KCaMnCl6 (potassium calcium manganese chloride) (C2/c) by r2SCAN+U+rVV10 → b-axis electron effective mass 12 m₀, effective electron mass at 21° to the [101] direction 16 m₀
Th3MoN6 (thorium molybdenum nitride) (Cmc2_1) by r2SCAN → electron effective mass along c 2.3 m₀, effective mass of electrons along the crystallographic a axis 3.6 m₀, b-axis electron effective mass 3.8 m₀
C12H18Mn3N4O18 (P-1) by r2SCAN+U+rVV10 → effective electron mass at 17° to the [1−1−1] direction 4.0 m₀, effective electron mass at 15° to the [111] direction 7.5 m₀, effective electron mass at 14° to the [01−1] direction 28 m₀
SrAs (strontium arsenide) (P-6m2) by r2SCAN+rVV10 → electron effective mass in the ab plane 0.80 m₀, electron effective mass along c 0.065 m₀